DFT results

Q: What does DFT-r2SCAN give for an O atom (neighbours Ga at 1.93 Å (which has 5 O), In at 2.15 Å (4 O), In at 2.19 Å (6 O), In at 2.21 Å (5 O); 3.16 Å from the defect) at an O vacancy (charge +1; the missing O was bonded to 1 In, 1 Ga and 1 Zn; nearest metals In at 2.3 Å, Zn at 2.6 Å, Zn at 2.8 Å, Ga at 2.9 Å and In at 3.1 Å) in low-density non-crystalline InGaZnO4 (mass density 5.24 g/cm³) (remark: not checked against measurements; a learned potential made the glass; it may ionize in a larger cell; this form is never the stable one in HSE06)?
A: The isotropic component of the ¹⁷O hyperfine tensor is -88.0 MHz, the ¹⁷O hyperfine principal value (smallest in magnitude) is -80.0 MHz, the principal value of A(¹⁷O) with the second-largest magnitude is -80.0 MHz and the principal ¹⁷O hyperfine coupling constant of largest magnitude is -104 MHz.